First-principles data

compound; space group; system; theory; result
InVO4-V; -; Hf_In defect, substituted fraction x = 1/4; r2SCAN; "cell length a 4.742 Å; lattice parameter b 5.559 Å; lattice parameter c 4.959 Å; average nearest-neighbor distance at the 6-coordinate dopant site 2.121 Å; per-atom volume change ΔV/V0 -0.931 %"
Ag2CuZn3; Cmmm; -; HSE06; computed bandgap energy 0.00 eV